First-principles data

crystal  symmetry  theory  remark  formation energy from the elements [eV atom⁻¹]
rhombohedral ordered Hg0.25Zn0.75S0.75Te0.25  R3m, no. 160  r2SCAN+SOC  doubtful: it includes the strain energy of another functional's geometry  -0.65
trigonal Ta4VC2N3  P3m1, no. 156  SevenNet-0 (machine-learned potential)  -  -0.66